SevenNet-0 (machine-learned potential) run on zinc-blende SiGe (F-43m), -1.5% biaxial strain in the (001) plane finished: atomic volume = 22 Å^3/atom
r2SCAN meta-GGA run on Ga3AsSb2 (I-4m2, No. 119) finished: atomic volume = 27 Å^3/atom